Simulation summary

According to ωB97X-D3(BJ), gaseous WO2(CH3CH2O)Cl has a dipole moment of 4.38 D.
At the r2SCAN+rVV10 level, the ligand transfer O* + BBr3 → O-BBr2* + Br*, which hands Br to a top Hf atom (originally bonded to 5 O) on bare a-HfO2 (lateral cell area of 1.19 nm²) (remark: not checked against measurements; one patch of a glass that a learned potential made) shows an adsorption energy before reaction (negative if bound) of -2.50 eV and a reaction energy (from the separated reactants to the product) of -3.61 eV.
At the transition-state theory on r2SCAN+rVV10 level, a single B adatom on Au(111) (remark: this method missed its lab check on barriers) shows a rate per path of hopping in the easiest direction (25 °C) of 3e+10 s⁻¹, a rate per path of hopping in the easiest direction (100 °C) of 1.1e+11 s⁻¹ and a rate per path of hopping in the easiest direction (250 °C) of 4.6e+11 s⁻¹.
According to r2SCAN on r2SCAN+rVV10 geometries, an N atom (bonded to 2 C and Si) of intact adsorbed SiH3(NiPr2) on bare monoclinic ZrO2(-111) (coverage 0.75 per nm²) has a Bader charge of N (ground state) of -1.50 e, a Bader charge of N (with the core hole, counting its charge) of -1.31 e and an adsorbate's gain of Bader electrons with the core hole (which overstates the charge transfer) of 0.19.
At the RPBE level, titanium at the coincidence interface joining Ir(111) to bcc Ta(110) (interfacial solute density of one atom per 0.77 nm², 6:5 surface cells in coincidence at 19.5°, tantalum layer strained by 0.8% and -1.3%) (remark: the same calculation in r2SCAN missed its lab check; an idealized interface, with no sites tried inside the Ta; the conductor would break within itself first) shows a Rice-Wang change in the work of separation per solute atom (negative if embrittling) (solute on the Ir fracture surface) of -0.48 eV.
At the BEEF-vdW on rev-vdW-DF2 geometries level, an ordered monolayer of the sulfonic acid C4H10O3S (R-SO3H → RSO3* + ½ H2, R = butyl) on (110) face of bare tantalum (molecular coverage 4.35 nm⁻², 1 per periodic cell) (remark: this kind of calculation missed its lab check; such changes were mostly too negative; its size may be too small, as electrons can leak through the layer) shows a change in work function on coating of -3.16 eV.
According to rev-vdW-DF2, CH3CHI adsorbed on the Rh(111) surface precovered with 9.9 × 10^14 CO/cm² (simulation cell of 1.01 nm² in the surface plane) (remark: this method missed its lab check on clean surfaces; the layer rearranges into a higher form than its reference, and a lower one may exist; an adsorbed state may be short-lived) has a formation energy (against CH4(g), HI(g) and H2(g)) of 1.38 eV.
At the HSE06 on r2SCAN geometries level, a Zn atom (bonded to 4 O at 1.93 to 2.01 Å) in amorphous mixed oxide of indium, gallium and zinc in the atomic proportions 5:1:6 (quenched, defect-free, sample ID 7) (remark: such values missed their lab check; a learned potential made the glass) shows a quadrupole coupling C_Q of ⁶⁷Zn of -10.7 MHz.
At the r2SCAN level, Ge on P's site in zinc-blende GaP [F-43m] (charge -1, atom: P with 4 Ga at 2.34 to 2.37 Å, 3.9 Å from the defect) shows a Bader charge of P (ground state) of -0.80 e and a change in the Bader charge of P (from the perfect crystal) of 0.00 e.
According to transition-state theory on RPBE//r2SCAN+rVV10, the reaction O-La(C5H5)2* + H2O → O-La(C5H5)(OH)* + CpH (co-reactant's ligand exchange; following O-H* + LaCp3 → O-La(C5H5)2* + CpH; the grafted La is bonded to one O and two OH of the surface) on hydroxylated hexagonal La2O3(0001) with a surface OH concentration of 10.0 × 10¹⁴ cm⁻² (1.20 nm² slab cell) (remark: r2SCAN+rVV10 missed its lab check on barriers; the barrier may be largely the molecule's release from another site; the reference surface relaxed to a lower form; the surface rearranged as it relaxed) has a log10 of the rate of crossing the barrier in s⁻¹ (from the gas at 1 Torr, per free site, 200 °C) of -0.6, a log10 of the rate of crossing the barrier in s⁻¹ (from the gas at 1 Torr, per free site, 300 °C) of 0.0, a log10 of the rate of crossing the barrier in s⁻¹ (from the gas at 1 Torr, per free site, 400 °C) of 0.4, a log10 of the rate constant of crossing the barrier in s⁻¹ (from the adsorbed state, 100 °C) of 5.9, a log10 of the rate constant of crossing the barrier in s⁻¹ (from the adsorbed state, 200 °C) of 7.6 and a log10 of the rate constant of crossing the barrier in s⁻¹ (from the adsorbed state, 300 °C) of 8.6.
At the harmonic transition-state theory on optB88-vdW//rev-vdW-DF2 level, AlClF* → AlCl* + F* on the Al-terminated D0₂₃ ZrAl3(110) surface (remark: the same calculation in rev-vdW-DF2 missed its lab check on barriers) shows a log10 of the forward rate constant in s⁻¹ (200 °C) of 7.5, a log10 of the forward rate constant in s⁻¹ (300 °C) of 8.5, a log10 of the forward rate constant in s⁻¹ (400 °C) of 9.2 and a log10 of the backward rate constant in s⁻¹ (300 °C, per site at unit coverages) of 10.9.
According to rev-vdW-DF2, a single Ge adatom on uncoated RuAl(110) has a distance to the nearest Ru atom (at its lowest site) of 2.39 Å, a height above the clean surface's outermost atom (at its lowest site) of 1.85 Å, a Bader charge (at its lowest site) of 0.07 e and a magnitude of its Hirshfeld spin moment (at its lowest site) of 0.00 μB.